Calculated properties

Within RPBE + harmonic transition-state theory on rescaled r2SCAN geometries and vibrations, diffusion of interstitial Br in Mo3Si (Pm-3n) (HBr and H2 partial pressures of 1 bar each, dilute-solution approximation, compound formation neglected) (remark: not checked against measurements; the small cell strains the interstitial, raising its energy; the small cell strains the saddle, raising its energy) is found to have a log10 permeability in atoms/(m·s) at 100 °C of -123.7, a log10 permeability in atoms/(m·s) at 400 °C of -61.2 and a log10 permeability in atoms/(m·s) at 800 °C of -32.2.
amorphous Co50Ti50 (melt-quenched, begun with parallel moments, atoms at rest, two spin channels in parallel) was studied in r2SCAN + Kubo-Greenwood on PBEsol geometries (remark: the same calculation in PBEsol missed its lab check on glasses; spin mixing could raise it; some moments ended antiparallel, which may not be the lowest order; this functional tends to overestimate metals' moments; a learned potential made the glass), where its electrical resistivity in the T → 0 limit equals 202 micro-ohm cm.
An O atom (in C2H3O2; bonded to C, and to Si of the surface; one of 2 alike) of reacted acetic acid (split into C2H3O2 (on Si) and H (on N)) on pristine β-Si3N4(10-10) (coverage 0.76 × 10¹⁴ cm⁻²) was studied in r2SCAN ΔSCF on r2SCAN+rVV10 geometries (remark: not checked against measurements; other products may be lower), where its initial-state term of ΔEB(O 1s) relative to O attached to C in AcOH gas equals 3.83 eV.
An O atom (bonded to 1 Ga and 2 Zn; 1.60 Å from the defect) at an O vacancy holding two H (charge +2; as one H on metal and a hydroxyl; the missing O was bonded to 2 Ga and 2 Zn; nearest metals Ga at 1.7 Å, Ga at 2.3 Å, Zn at 2.4 Å, Zn at 2.5 Å and Ga at 3.5 Å) in gallium zinc oxide (amorphous, 2 Ga per 1 Zn) was studied in r2SCAN (remark: such values missed their lab check; a learned potential made the glass), where its C_Q(¹⁷O) equals -2.97 MHz and its quadrupolar asymmetry parameter ηQ equals 0.78.
Within ωB97M-V//ωB97X-D3(BJ), the gas-phase dissociative electron attachment e⁻ + SeMe(NEt2) → Se(NEt2) + CH3⁻ (remark: not checked against measurements) is found to have a thermodynamic energy threshold E_thr at 0 K of 2.15 eV.
The band of the Si-O stretch of O bonded to Ru and Si (one mode per cell) at the reacting site after the step O-Ru(C5H5)* + H2O + H2O → O-Ru(OH)* + CpH + H2O (earlier: RuCp2 binds at O-H and loses Cp as CpH) on α-cristobalite SiO2(101) slab bearing 4.9 single silanols (≡Si-OH) per square nanometer of surface (lateral cell size 1.6 nm²) was studied in rev-vdW-DF2 (remark: not checked against measurements; the product may have lower forms), where its IIR per cell (E ⊥ surface) equals 240 km/mol.
An ordered monolayer of the amine C18H39N (R-NH2 → RNH2*, R = octadecyl) on clean β-Ga2O3 (010) surface (grafting density 4.37 molecules/nm², 3 per simulation cell) was studied in r2SCAN+rVV10 on rev-vdW-DF2 geometries (remark: this kind of calculation missed its lab check; such changes were mostly too negative; includes a rearrangement of the surface), where its work function change upon coating (vacuum level shift, no band bending) equals -2.46 eV.
Within rev-vdW-DF2, the reaction Ru(cymene)(tmm)* → Ru(tmm)* + cymene* on Ru(0001) precovered with 7.5 O per nm² (1.59 nm² cell, cymene: p-cymene, tmm: trimethylenemethane) (remark: this method missed its lab check on clean surfaces' barriers; the path may rise further; only an estimate, as no saddle converged) is found to have an ETS − EIS, with the adsorbed reactant as initial state of 1.70 eV.
Within r2SCAN+rVV10 on rev-vdW-DF2 geometries, an ordered monolayer of C6H6O (R-OH → RO* + H*, R = phenyl, H* on a surface anion) on bare RuO2(110) (remark: this kind of calculation missed its lab check; r2SCAN+rVV10's magnetism here may be an artefact; at one density or more, without spin, though the layer may be magnetic) is found to have an energetically most favorable coverage on a per-molecule basis (out of 2.55, 3.4 and 5.1) of 2.55 molecules/nm².
Within r2SCAN, W_Hf defect near the interface between amorphous HfO2 and the amorphous SiO2 beneath it (0.3 Å from interface 2 in a-HfO2, coordinated by 7 O) (remark: one site in one model; a metastable level in HSE06; includes a wider rearrangement of the stack; not converged with the cell's size; the same calculation in HSE06 missed its lab check) is found to have an ε(0/-2) − E_VBM, a-HfO2 of 3.30 eV.
Within RPBE//r2SCAN+rVV10, the reaction Ti* + 4 F* + 2 Ga(NMe2)3(g) → Ti vacancy + TiF2(NMe2)2(g) + 2 GaF(NMe2)2(g) at a top Ti atom (originally bonded to 4 O and 2 F) on fluorinated anatase TiO2 (101) slab with 10.3 F atoms per square nanometre (lateral cell area of 1.16 nm²) (remark: r2SCAN+rVV10 missed its lab check on which materials etch) is found to have an overall reaction energy, normalised to the number of atoms removed of 1.32 eV.
Be on Mo's site in 3R-MoS2 (R3m) was studied in r2SCAN+rVV10 (remark: this charge state isn't settled), where its beryllium Bader net charge at a total defect charge of -1 equals 1.67 e, its beryllium Bader net charge at a total defect charge of -2 equals 1.67 e and its beryllium Bader net charge at a total defect charge of -3 equals 1.67 e.
Sc-O bond scission in Sc(OH)2(H2O)-OSi(OH)3 (Sc silicate cluster model) by aqueous HF in the presence of H3O⁺ (microsolvated by 3 additional H2O, c(preassociated etchant) = 1 mol/L, entering ligand first adds to the metal center) was studied in ωB97M-V/SMD//B3LYP-D4 (remark: this method missed its lab check; the change with temperature is unreliable; the metal has fewer neighbors than in many solids, so may react far more easily than its film; the metal may hold too few waters; ωB97M-V's barriers on metals are below measured ones; forms with a further bridge, which can be much lower, were left out), where its Gibbs free energy of activation ΔG‡ at 80 °C for the greatest climb from the reactants or any previously reached minimum equals 51.8 kJ/mol and its log10 k (Eyring, per bond, k in s⁻¹, 80 °C, 1 M preassociated etchant) equals 5.2.
non-polar orthorhombic (Pbcn) ZrO2 with S on 3.12% of the anion sites (relaxed lattice, Zr32O62S2 simulation cell) was studied in HSE06 on r2SCAN+rVV10 geometries (remark: not checked against measurements), where its calculated E_gap (counting any defect levels) equals 4.9 eV.
an adatom of Pd on free-standing monolayer 1T-HfSe2 was studied in HSE06 (remark: such sites, shapes and spins missed their lab check), where its q_Bader(Pd), charge state +1 equals 0.16 e, its net spin magnetic moment (q = 0) equals 0.0 μ_B, its shortest Pd–Se bond length, charge state 0 equals 2.46 Å, its z(Pd) − z(outer atomic plane), charge state q = 0 equals 0.55 Å and its q_Bader(Pd), charge state 0 equals -0.20 e.
Within r2SCAN with a full core hole, an O atom (neighbours Ga at 1.86 Å (which has 4 O), Zn at 1.91 Å (4 O), In at 2.11 Å (5 O)) in a-InGaZnO (In:Ga:Zn = 2:3:1) (non-defective cell, melt-quench realization 7, spectrum broadened by 1 eV, photon energies calibrated using the experimental ZnO peak) (remark: such values missed their lab check; a learned potential made the glass) is found to have a leading-edge position of the O K-edge XAS at σ_abs = 0.25 Mb of 532.21 eV, a normalized first moment of the O K-edge XAS spectrum over 528–548 eV of 538.68 eV, a location of the 1st of 3 maxima in the O K-edge absorption cross-section of 534.5 eV, a hν at the 2nd of 3 O K-edge absorption maxima of 537.0 eV and an E_peak (O K-edge absorption, peak 3 of 3) of 546.7 eV.
Within HSE06, Al at the Ge position complexed with Al at the Ge position in argutite (GeO2) (charge -1, spin 1/2, about Cs symmetry, nucleus: O with 2 Ge at 1.86 to 1.87 Å and 1 Al at 1.87 Å, 2.65 Å from the atom with the most spin, mean of 2 alike) is found to have a ¹⁷O principal hyperfine coupling constant (smallest in magnitude) of 1.23 MHz, a ¹⁷O A-tensor eigenvalue of intermediate magnitude of 1.32 MHz, a ¹⁷O HFC principal value Aii (greatest in magnitude) of -12.2 MHz and a core spin-polarisation contribution to A_iso(¹⁷O) of 3.49 MHz.
Within HSE06 ΔSCF on r2SCAN+rVV10 geometries, a C atom (bonded to H and 2 C; one of 2 alike) of intact adsorbed pyridine on non-passivated (11-20) surface of 4H-SiC (coverage 0.93 × 10¹⁴ cm⁻²) is found to have a C 1s core ionization energy (relative to the vacuum level of the surface with no adsorbate, calibrated using one experimental peak) of 289.23 eV and a C 1s BE shift from the substrate signal of 1.33 eV.
gaseous Co(vtms)(CO)2(NO) (name: dicarbonyl(nitrosyl)(vinyltrimethylsilane)cobalt) was studied in ωB97M-V//ωB97X-D3(BJ) (remark: spin-contaminated), where its cation relaxation energy (E_relaxed − E_neutral geometry) equals -0.67 eV and its ΔE for anion relaxation from the neutral equilibrium structure equals -0.57 eV.
Within RPBE on r2SCAN geometries, substitutional silver on an zirconium site in a-ZrB2 (unweighted average over sites) (remark: not checked against measurements; a learned potential made the glass; some hops differ from the host atom's; some hops end in hardly any well; sites were chosen for an easy hop of the host's atom) is found to have an excess activation energy of vacancy-mediated hopping over Zr's own (hop barrier difference less vacancy binding) of -1.29 eV.
Within r2SCAN, a Zn atom (bonded to 4 O; 2.53 Å from the defect) at an O vacancy (charge +2; the missing O was bonded to 4 Zn; nearest metals Zn at 2.1 Å, Zn at 2.4 Å, Zn at 2.5 Å, Zn at 2.5 Å and Zn at 3.0 Å) in gallium zinc oxide (amorphous, 1 Ga per 5 Zn) (remark: such values missed their lab check; a learned potential made the glass) is found to have a C_Q(⁶⁷Zn) of -29.7 MHz and a quadrupolar asymmetry parameter ηQ of 0.44.
Within HSE06, Te at the O position in α-Al2O3 (charge-state-specific ground-state geometry) (remark: not checked against measurements) is found to have a minimum principal component of the elastic dipole tensor for q = 0 (positive = expansive) of 32.9 eV, an intermediate principal elastic dipole component, charge 0 (sign convention: positive = expansive) of 46.4 eV and a largest principal value of the elastic dipole tensor in charge state 0 (positive for lattice expansion) of 56.7 eV.
Within r2SCAN+rVV10, monoclinic (P21/c) HfO2 with Si on 6.25% of the cation sites and Ti on 6.25% of the cation sites (stress-free, one quasi-random Hf28Si2Ti2O64 cell) (remark: not checked against measurements; a more distorted form of the stress-free monoclinic phase is lower) is found to have an average high-frequency dielectric constant ε∞ of 4.63.
Within HSE06, Mo at the In position complexed with N at the O position in cubic In2O3 (charge +1, spin 1/2, on the In site with 6 O at a mean 2.19 Å, about C1 symmetry, nucleus: In with 6 O at 2.17 to 2.25 Å, 3.44 Å from the atom with the most spin) (remark: the isotropic part lacks core polarization) is found to have a ¹¹⁵In isotropic hyperfine constant of 47.0 MHz and an axial component of the ¹¹⁵In hyperfine tensor, (A∥ − a_iso)/2 of 0.99 MHz.
An ordered monolayer of the sulfonic acid C18H38O3S (R-SO3H → RSO3* + H*, R = octadecyl, H* on a surface anion) on bare GaN(10-10) (4.06 molecules per nm², 2 per cell) was studied in r2SCAN+rVV10 on rev-vdW-DF2 geometries (remark: this kind of calculation missed its lab check; such changes were mostly too negative), where its work function change upon coating (vacuum level shift, no band bending) equals -0.02 eV.
the gas-phase abstraction Si(CH3)4 + O → Si(CH2)(CH3)3 + OH was studied in ωB97X-D3(BJ), where its activation entropy ΔS‡ at 298 K and 1 bar (triplet pathway, relative to isolated reactants) equals -97.0 J/(mol K) and its ΔE_ZPE (triplet TS minus separated reactants) equals -15.7 kJ/mol.
The reaction Zn(C2H5)2(g) → ZnC2H5* + C2H5* (dissociative adsorption; ZnC2H5 goes to the As atom and C2H5 to the In atom) at two bonded surface atoms (bare In and bare As) on bare InAs(110) surface (1.57 nm² slab cell) was studied in HSE06-D3(BJ)//r2SCAN+rVV10 (remark: not checked against measurements), where its pre-reaction adsorption energy, negative when bound equals -1.13 eV and its energy of reaction, from isolated reactants to product equals -1.44 eV.
antipolar orthorhombic (Pbca) HfO2 with Ba on 6.25% of the cation sites and compensating vacancies on 3.12% of the O sites (clamped to the polar phase's (001) plane at +2% biaxial strain, in its own lowest orientation, one quasi-random Hf30Ba2O62 cell) was studied in r2SCAN+rVV10 (remark: not checked against measurements), where its total energy difference with respect to the Pca2_1 ferroelectric film equals -42.4 meV per formula unit.
Experiment gives Ge (Fd-3m) a defect level above the valence band of 0.16 eV (for Cd, acceptor). Cd on Ge's site in diamond-cubic Ge (Fd-3m) (in its lowest form at each charge) was studied in r2SCAN (remark: one charge would lose its carrier to a band), where its trap level Et − Ev (0/−) equals 0.00 eV, its d(ET − EV)/dp, 0/-1 level equals 1 meV/GPa and its rate of change with pressure of EC − ET for the (0/-1) level equals 45 meV/GPa.
Within HISS, C at the O position in rutile SnO2 (P42/mnm) (spin magnetic moments of 1 and 0 μB in charge states +5 and +4, respectively, metastable in charge state +5) (remark: it has rearranged away from the named sites; one charge is never the lowest (negative U); the same atoms are lower as another defect; a lower electronic state was found; an unsure charge correction; other motions may carry the capture; such barriers missed their lab check, and real ones can be far lower) is found to have a ΔEb for e⁻ capture (Marcus), initial charge state +5 of 0.08 eV.
Within G0W0@ωB97X-D3(BJ)//ωB97X-D3(BJ), gaseous AlMe(dmae) (name: (2-dimethylaminoethoxo)(methyl)aluminium) (remark: not checked against measurements) is found to have an EB of occupied level 7 (numbered from the HOMO, degenerate levels grouped) of 11.7 eV, an EB of occupied level 8 (numbered from the HOMO, degenerate levels grouped) of 11.9 eV, an EB of occupied level 9 (numbered from the HOMO, degenerate levels grouped) of 13.1 eV, an EB of occupied level 10 (numbered from the HOMO, degenerate levels grouped) of 13.4 eV, an EB of occupied level 11 (numbered from the HOMO, degenerate levels grouped) of 13.5 eV and an EB of occupied level 12 (numbered from the HOMO, degenerate levels grouped) of 14.2 eV.
Within DD-r2SCAN, Si at the Ga position complexed with an In vacancy in ZnGaInO4 (P2/m) (with an ordered cation distribution, In sublattice site surrounded by 6 O at 2.19 Å on average, net spin moment 2 μB when the charge is +2 and 1 μB when it is +1) (remark: the same atoms are lower as another defect) is found to have a mass-weighted displacement ΔQ between charge states +2 and +1 of 3.09 amu^½ Å and a max. atomic displacement, +2/+1 of 0.20 Å.